Computed values

[r2SCAN] Mg2Ni2AgZn5 (P4/mbm): L* = 82, a* = 5, CIELAB b* = -2, CIELAB chroma = 6
[r2SCAN] LaRh6Si3Sb (P-6m2): L* = 76, a* = 2, CIELAB b* = 2, CIELAB chroma = 3
[r2SCAN] PdPt3As (Cmcm): L* = 80, a* = 0.00, CIELAB b* = 4, CIELAB chroma = 4
[r2SCAN] Ce2ScB6C3 (P6/mmm): L* = 78, a* = -4, CIELAB b* = 9, CIELAB chroma = 10
[r2SCAN] HgCd3O4 (Pmn2_1): L* = 46, a* = 1, CIELAB b* = 2, CIELAB chroma = 2
[r2SCAN] Ti6BiN (R-3m): L* = 82, a* = -3, CIELAB b* = 4, CIELAB chroma = 5
[r2SCAN] Ca2IrCuGa (Imm2): L* = 76, a* = -1, CIELAB b* = 4, CIELAB chroma = 4
[r2SCAN] BiO2 (I4_1/amd): L* = 34, a* = -16, CIELAB b* = -15, CIELAB chroma = 22
[r2SCAN] AuZn4Ga (Imma): L* = 90, a* = 0.00, CIELAB b* = -1, CIELAB chroma = 1
[r2SCAN] Co4Zn5 (I4/mmm): L* = 76, a* = -1, CIELAB b* = 0.00, CIELAB chroma = 1
[r2SCAN] ScPdSb (P6_3mc): L* = 74, a* = 0.00, CIELAB b* = -4, CIELAB chroma = 4
[r2SCAN] La2In (Cmcm): L* = 84, a* = 0.00, CIELAB b* = 2, CIELAB chroma = 2
[r2SCAN] Ho7Co4InGe12 (P4/m): L* = 77, a* = -1, CIELAB b* = 3, CIELAB chroma = 3
[r2SCAN] LaCo2SiP (I4mm): L* = 70, a* = 5, CIELAB b* = 2, CIELAB chroma = 5
[r2SCAN] Sr3Rh2Au2Ge4 (Immm): L* = 75, a* = 1, CIELAB b* = 6, CIELAB chroma = 6
[r2SCAN] Zr2CP (R-3m): L* = 71, a* = 1, CIELAB b* = 0.00, CIELAB chroma = 1
[r2SCAN] CaZn3 (R-3m): L* = 88, a* = -1, CIELAB b* = 11, CIELAB chroma = 11
[r2SCAN] Ti4AuC2P (P-6m2): L* = 72, a* = 3, CIELAB b* = -6, CIELAB chroma = 7
[r2SCAN] kappa-Zr9Re4B: L* = 80, a* = -1, CIELAB b* = 1, CIELAB chroma = 1
[r2SCAN] Ca2IrZnN (P4/mmm): L* = 76, a* = 0.00, CIELAB b* = 0.00, CIELAB chroma = 1
[r2SCAN] Yb2FeS4 thiospinel: L* = 56, a* = 1, CIELAB b* = 6, CIELAB chroma = 6
[r2SCAN] CaLaZnSn (F-43m): L* = 78, a* = -4, CIELAB b* = -10, CIELAB chroma = 11
[r2SCAN+rVV10] Au3Sn2Sb2 (C2/m): L* = 87, a* = -2, CIELAB b* = 2, CIELAB chroma = 2
[r2SCAN] Y2Mg3Pd2 (C2/m): L* = 82, a* = 2, CIELAB b* = 7, CIELAB chroma = 8